Computed values

Ga$_3$Al$_5$In$_2$Sb$_{10}$ (Pm, #6) by PBE+D3(BJ) (remark: doubtful: it includes the strain energy of another functional's geometry) → energy of mixing ΔE$_{mix}$ (reference states: InGa$_4$Sb$_5$ and InAl$_4$Sb$_5$, both in space group R3m) 1.961 meV per atom